DFT results

According to r2SCAN+rVV10 with HSE06 band edges, ruthenium diphosphide (101) covered by strontium titanate (100) has a valence offset (film less substrate) of -2.36 eV and a conduction offset (film less substrate) of -0.0726 eV.
According to r2SCAN+rVV10 with HSE06 band edges, Pm-3m SrTiO3(110) on Fd-3m MgAl2O4(110) has a valence offset (film less substrate) of 0.718 eV and a conduction offset (film less substrate) of -3.22 eV.
At the r2SCAN+rVV10 with HSE06 band edges level, barium metasilicate (001) covered by silicon(110) shows a valence offset (film less substrate) of 4.18 eV and a conduction offset (film less substrate) of -1.16 eV.
According to r2SCAN+rVV10 with HSE06 band edges, R-3c Cr2O3(0001) on P63mc CuI(0001)B, fit 2 has a valence offset (film less substrate) of -1.26 eV and a conduction offset (film less substrate) of 0.696 eV.
According to r2SCAN+rVV10 with HSE06 band edges, bismuth silicon oxide (110) covered by cubic hafnium oxide (110) has a valence offset (film less substrate) of -0.729 eV and a conduction offset (film less substrate) of 1.33 eV.
According to r2SCAN+rVV10 with HSE06 band edges, InGaO3(0001) covered by hexagonal boron nitride (0001) has a valence offset (film less substrate) of 2.74 eV and a conduction offset (film less substrate) of 4.96 eV.
At the r2SCAN+rVV10 with HSE06 band edges level, sodium chloride (100) covered by tantalum(V) nitride (001) shows a valence offset (film less substrate) of 2.76 eV and a conduction offset (film less substrate) of -1.69 eV.
According to r2SCAN+rVV10 with HSE06 band edges, barium hexafluorostannate (11-20) covered by indium antimonide (100) has a valence offset (film less substrate) of 7.09 eV and a conduction offset (film less substrate) of -0.569 eV.